According to r²SCAN+rVV10, Nb2SnTe6 (space group C2/m) has a volume of 29.0 Å^3/atom. According to SevenNet-0 (machine-learned potential), AgCo2NiF8 (space group Cmmm) (remark: not the ground state) has a volume of 12.8 Å^3/atom. At the PET-OMAD-S (machine-learned potential) level, Zr2Ir2GaAl (space group Amm2) shows a volume of 16.6 Å^3/atom. According to r2SCAN, WRu2Pt (space group Cmcm) has a volume of 14.3 Å^3/atom.